DFT results

TM run on IrCo2 (C2/m), (100) surface, 8.9 Å film (remark: doubtful: it includes the strain energy of another functional's geometry) finished: E_surf = 3.31 J/m2
PET-OMAD-S (machine-learned potential) run on cubic SrYPb6 intermetallic (Fm-3m) finished: incompressibility = 46 GPa
HSE06 run on hexagonal Sc4InBiN2 (scandium indium bismuth nitride) (P-6m2), neutral vacancy on the Bi sublattice, 32-atom supercell, referenced to the pure elements (remark: doubtful: it includes the strain energy of another functional's geometry) finished: formation energy = 0.91 eV
r²SCAN run on orthorhombic Au2GaSn2 intermetallic (Cmc2_1), (0 1 0) face, 13.0 Å thick film finished: DOS within ~0.2 eV of EF = 0.302 states/eV per atom
r²SCAN run on hexagonal Nb2ZnAl3 intermetallic (P6_3/mmc), Li-on-Zn substitution, 1 out of 6 finished: lattice parameter along the a axis = 5.136 Å, cell parameter along the c axis = 8.103 Å, average distance from the dopant site to its 6 nearest neighbors = 2.484 Å, relative change in volume per atom = -0.009 %
LDA run on monoclinic TiWNi2Si2 (titanium tungsten nickel silicide) (P2_1/m), (0 1 0) face, 7.2 Å thick film finished: electron work function = 4.85 eV
HSE03 run on Rb2LiCrI6 (rubidium lithium chromium iodide), film, in (10-10) orientation,, thickness ≈ 14 Å, indices referred to the ordered cell finished: E_vac − E_CBM = 3.81 eV
PBEsol run on hexagonal iron diboride (FeB2) (P6_3/mmc), (10-10) face, 7.2 Å thick film finished: calculated band gap = 0.00 eV
r²SCAN run on SrMn2F6 (C2/m) (remark: not the ground state) finished: effective mass of electrons = 0.58 m_e
MACE-MPA-0 (machine-learned potential) run on triclinic iron tetranitride (FeN4) (P-1) finished: formation enthalpy = 0.57 eV/atom
vdW-DF2 run on monoclinic TaMo2Se4S2 (Cm) finished: calculated band gap = 0.00 eV
HSE06 run on cubic Ca3InO (calcium indium oxide) (Pm-3m), neutral vacancy on the In sublattice, 35-atom supercell, referenced to the pure elements (remark: doubtful: it includes the strain energy of another functional's geometry) finished: formation energy = 1.51 eV
r²SCAN run on Fe8Co (I4/mmm), neutral Fe vacancy (next to 2 Co and 6 Fe), 27-atom cell finished: mean outward NN displacement Δr around the defect = -0.090 Å, displacement d_max of the most displaced host atom = 0.115 Å
HSE06 run on LiCrSe2, (11-20) film, about 7 Å thick ({110} on the underlying cubic axes), with Na for the outermost Li finished: largest single-site spin moment (m_max) = 3.175 μB
PBEsol run on CaPdAgZn (R3m), (11-20) surface, 6.6 Å film finished: E_surf = 1.02 J/m2
r²SCAN run on monoclinic Ru2O5 (ruthenium oxide) (C2/c), F-on-O substitution (site 2 of 3), 1 out of 20 finished: ΔE_sub = -1.48 eV
PBEsol+D3(BJ) run on trigonal CaMg5As4 (calcium magnesium arsenide) (P-3m1) finished: calculated max. energy gap near EF = 1.054 eV, calculated occupied-unoccupied gap = 1.054 eV
HSE06 run on Ag2HgSiSTe3 (Cm) finished: volume per atom = 29.8 Å³/atom
PBEsol run on lonsdaleite germanium, substitutional Bi, 1 out of 48 (remark: doubtful) finished: ΔE_sub = 1.11 eV
r²SCAN run on Tl2CrF6 (P-3m1), (11-20) surface, 8.7 Å film finished: mean distance to the closest neighbouring atom = 2.028 Å, separation of the film's two opposite outermost atomic planes = 8.222 Å, smallest interatomic separation = 1.756 Å
r²SCAN run on tetragonal Y4Ag intermetallic (I4/mmm) finished: volume per atom = 29.8 Å³/atom
r2SCAN+D3(BJ)-ATM run on La6Ge2AsTe3 (P-1), neutral La vacancy (next to 1 As, 2 Ge and 3 Te), 36-atom cell finished: DOS within ~0.4 eV of EF = 0.271 states/eV per atom
r2SCAN+D3(BJ) run on hexagonal V4GaC3 (vanadium gallium carbide) (P6_3/mmc) finished: DOS within ~0.4 eV of EF = 0.401 states/eV per atom
HSE06 run on rhombohedral MgZn3Se3Te (R3m), (11-20) face, 8.2 Å thick film finished: E_surf = 0.32 J/m2
HSE03 run on hexagonal ScCo2 intermetallic (P6_3/mmc), (10-10) face, 8.2 Å thick film finished: magnetic moment per atom = 0.92 μ_B/atom
r²SCAN run on monoclinic Sr2Cu2HfSe5 (strontium copper hafnium selenide) (C2/m), Co-on-Cu substitution, doped with 16.7% cobalt finished: M_tot per cell = 2 μB, largest single-site spin moment (m_max) = 1.919 μB
N12 run on tetragonal Ti3RuCu2 intermetallic (P4/mmm), neutral vacancy on the Ti sublattice (next to 4 Cu and 4 Ru), 24 atoms per supercell (remark: doubtful) finished: M_tot per cell = 3.093 μB
HSE06 run on orthorhombic NbVMo6 intermetallic (Amm2), Zr-on-Nb substitution, 1 out of 4 finished: DOS within ~0.4 eV of EF = 0.419 states/eV per atom
PBEsol run on orthorhombic Cr16Si2Al9 (Fmm2), two widely spaced dopants finished: DOS within ~0.4 eV of EF = 0.795 states/eV per atom, binding energy Eb of the defect pair (negative for attraction) = 0.091 eV
PBEsol run on tetragonal CaNiAgGe (calcium nickel silver germanide) (P4/nmm) finished: lowest ω_opt(Γ) (< 0 if imaginary) = 41.68 cm⁻¹
HSEsol run on MgHgZn2S4 (R3m), (11-20) surface, 7.8 Å film finished: calculated smallest direct gap = 2.834 eV
LDA run on rhombohedral Zr2PS2 (R-3m), freestanding sheet, 1-layer slab finished: electron work function = 5.69 eV